DFT results

- zirconium disilicide [C2/c, #15]: rMS-RPBEl DOS near E_F (about ±0.4 eV) 0.268 states/eV per atom
- Pd3Ni3Ag2Sn4 [P2/m], neutral Pd vacancy (11-fold site), 24-atom cell: PBEsol DOS near E_F (about ±0.4 eV) 0.408 states/eV per atom
- Ni2GaSi [P4/mmm, #123], Zn substituting for Ni, 1 in 16: r²SCAN DOS near E_F (about ±0.4 eV) 0.238 states/eV per atom
- CeNi9Si2 [I41/amd, #141], neutral Si-on-Ni antisite (10-fold site), 24-atom cell: HSE06 DOS near E_F (about ±0.4 eV) 0.544 states/eV per atom
- Mg2Pd9Au [P4/mmm, #123], Ga substituting for Au, 1 in 4: PBEsol DOS near E_F (about ±0.4 eV) 0.844 states/eV per atom
- PdRhNi2AsP [P4mm, #99]: LDA DOS near E_F (about ±0.4 eV) 0.459 states/eV per atom
- AgCu5 [Cmmm], Au substituting for Cu (site 2 of 3), 1 in 30: HISS DOS near E_F (about ±0.4 eV) 0.219 states/eV per atom
- Hf2Ge [P-62m, #189], neutral Ge vacancy (site 2 of 2), 27-atom cell: PBEsol DOS near E_F (about ±0.4 eV) 0.642 states/eV per atom
- LaIr4Se8 [R-3m, #166], P substituting for Se (site 1 of 2), 1 in 16: PBEsol DOS near E_F (about ±0.4 eV) 0.301 states/eV per atom
- TiTa2W8 [C2/m, #12]: r²SCAN DOS near E_F (about ±0.4 eV) 0.528 states/eV per atom
- HfSnSe4 [P-1, #2]: r²SCAN DOS near E_F (about ±0.4 eV) 0.235 states/eV per atom
- Mo3VSe3Te5 [P3m1, #156], neutral Se vacancy (site 1 of 3), 36-atom cell: r2SCAN+rVV10 DOS near E_F (about ±0.4 eV) 0.116 states/eV per atom, degree of spin polarisation around E_F 46.56 %, total spin moment m_s of the cell 5.001 Bohr magnetons, maximum local spin moment 1.922 Bohr magnetons